Calculations on vysotskite (PdS) in P4_2/m, tetragonal (gap: G0W0, wavelength: 365, period: 100, width: 30, height: 150) with r2SCAN with the gap of G₀W₀@r2SCAN, with independent particles yield an optical constant n of the film at a wavelength of 365 nm of 3.06 and an Im(ñ) of the film at 365 nm of 2.44.

With PBEsol, with independent particles, we obtain for HfAu in Pm-3m, cubic (gap: HSE06, wavelength: 365, period: 100, width: 30, height: 150) an optical constant n of the film at a wavelength of 365 nm of 2.50 and an Im(ñ) of the film at 365 nm of 1.55.

With PBEsol, with independent particles, we obtain for SrCaTl in Pnma, orthorhombic (gap: HSE06, wavelength: 365, period: 100, width: 30, height: 150) an optical constant n of the film at a wavelength of 365 nm of 1.36 and an Im(ñ) of the film at 365 nm of 2.05.

Calculations on NdCu4Hg in F-43m, cubic (gap: HSE06, wavelength: 365, period: 100, width: 30, height: 150) with PBEsol, with independent particles yield an optical constant n of the film at a wavelength of 365 nm of 1.91 and an Im(ñ) of the film at 365 nm of 2.51.

With r2SCAN+rVV10, with independent particles, we obtain for Fe5B2 in C2/c, monoclinic (gap: HSE06, wavelength: 365, period: 100, width: 30, height: 150) an optical constant n of the film at a wavelength of 365 nm of 2.35 and an Im(ñ) of the film at 365 nm of 2.66.

With PBEsol, with independent particles, we obtain for PrSbTe in P4/nmm (gap: HSE06, wavelength: 365, period: 100, width: 30, height: 150) an optical constant n of the film at a wavelength of 365 nm of 3.05 and an Im(ñ) of the film at 365 nm of 2.37.

Calculations on Cu2ZrIn in Fm-3m, cubic (gap: HSE06, wavelength: 365, period: 100, width: 30, height: 150) with PBEsol, with independent particles yield an optical constant n of the film at a wavelength of 365 nm of 3.44 and an Im(ñ) of the film at 365 nm of 2.27.

Calculations on Ga4C3 in R-3m (gap: own, wavelength: 365, period: 100, width: 30, height: 150) with r2SCAN, with independent particles yield an optical constant n of the film at a wavelength of 365 nm of 4.05 and an Im(ñ) of the film at 365 nm of 0.90.

With r2SCAN+U, with independent particles, we obtain for Ruddlesden–Popper Sr3V2O7 (gap: own, wavelength: 365, period: 100, width: 30, height: 150) an optical constant n of the film at a wavelength of 365 nm of 2.57 and an Im(ñ) of the film at 365 nm of 1.16.

With PBEsol, with independent particles, we obtain for La5InTe4 in I4/m, tetragonal (gap: HSE06, wavelength: 365, period: 100, width: 30, height: 150) an optical constant n of the film at a wavelength of 365 nm of 2.82 and an Im(ñ) of the film at 365 nm of 1.42.

Calculations on monoclinic Co3Se4 (gap: HSE06, wavelength: 365, period: 100, width: 30, height: 150) with r2SCAN+rVV10, with independent particles yield an optical constant n of the film at a wavelength of 365 nm of 2.25 and an Im(ñ) of the film at 365 nm of 2.08.

Calculations on Sn2Te5 in C2/m, monoclinic (gap: own, wavelength: 365, period: 100, width: 30, height: 150) with r2SCAN, with independent particles yield an optical constant n of the film at a wavelength of 365 nm of 2.34 and an Im(ñ) of the film at 365 nm of 3.03.

Calculations on alpha-CoI2 in P-3m1 (gap: G0W0, wavelength: 365, period: 100, width: 30, height: 150) with r2SCAN+rVV10 with the gap of VASP's G₀W₀@r2SCAN, with independent particles yield an optical constant n of the film at a wavelength of 365 nm of 2.76 and an Im(ñ) of the film at 365 nm of 0.48.

With r2SCAN+U with the gap of HSE06, with independent particles, we obtain for SmCu3Fe4O12 in Im-3, cubic (gap: HSE06, wavelength: 365, period: 100, width: 30, height: 150) an optical constant n of the film at a wavelength of 365 nm of 2.17 and an Im(ñ) of the film at 365 nm of 0.81.

With PBEsol, with independent particles, we obtain for Sc6As5Te in C2/m, monoclinic (gap: HSE06, wavelength: 365, period: 100, width: 30, height: 150) an optical constant n of the film at a wavelength of 365 nm of 2.91 and an Im(ñ) of the film at 365 nm of 2.31.

Calculations on Fe2O2(TeO3) in P21/c (gap: own, wavelength: 365, period: 100, width: 30, height: 150) with r2SCAN+U, with independent particles yield an optical constant n of the film at a wavelength of 365 nm of 2.70 and an Im(ñ) of the film at 365 nm of 0.70.

Calculations on A15 V3Si in Pm-3n, cubic (gap: HSE06, wavelength: 365, period: 100, width: 30, height: 150) with PBEsol, with independent particles yield an optical constant n of the film at a wavelength of 365 nm of 2.58 and an Im(ñ) of the film at 365 nm of 3.77.

Calculations on BaNb7O9 in P4/mmm, tetragonal (gap: HSE06, wavelength: 365, period: 100, width: 30, height: 150) with PBEsol, with independent particles yield an optical constant n of the film at a wavelength of 365 nm of 1.85 and an Im(ñ) of the film at 365 nm of 1.91.

Calculations on Ba4NdIr3O12 in C2/m, monoclinic (gap: own, wavelength: 365, period: 100, width: 30, height: 150) with r2SCAN with the gap of VASP's r2SCAN, with independent particles yield an optical constant n of the film at a wavelength of 365 nm of 2.22 and an Im(ñ) of the film at 365 nm of 0.32.

Calculations on Nd2Rh3Al9 in Cmcm, orthorhombic (gap: HSE06, wavelength: 365, period: 100, width: 30, height: 150) with PBEsol, with independent particles yield an optical constant n of the film at a wavelength of 365 nm of 2.90 and an Im(ñ) of the film at 365 nm of 2.96.

With PBEsol, with independent particles, we obtain for Mg3ZnGa3 in C2/m, monoclinic (gap: HSE06, wavelength: 365, period: 100, width: 30, height: 150) an optical constant n of the film at a wavelength of 365 nm of 1.04 and an Im(ñ) of the film at 365 nm of 3.90.

Calculations on LiBa2Ag3Bi4 in P-4m2 (gap: HSE06, wavelength: 365, period: 100, width: 30, height: 150) with PBEsol, with independent particles yield an optical constant n of the film at a wavelength of 365 nm of 2.31 and an Im(ñ) of the film at 365 nm of 2.67.

With PBEsol, with independent particles, we obtain for TiNb2C3 in C2/m, monoclinic (gap: HSE06, wavelength: 365, period: 100, width: 30, height: 150) an optical constant n of the film at a wavelength of 365 nm of 3.77 and an Im(ñ) of the film at 365 nm of 2.73.

Calculations on BaCoO2 in P3_121, trigonal (gap: own, wavelength: 365, period: 100, width: 30, height: 150) with r2SCAN, with independent particles yield an optical constant n of the film at a wavelength of 365 nm of 2.30 and an Im(ñ) of the film at 365 nm of 0.80.